{"formula": "IrRuCa2O6", "sg": "C2/m", "xc": "HSE06", "remark": "doubtful", "largest local spin magnetic moment μ_spin [μ_B]": 1.583}
{"formula": "ZnAu6V", "sg": "P4/mmm", "xc": "rMS-RPBEl", "net magnetization [μ_B/atom]": 0.00}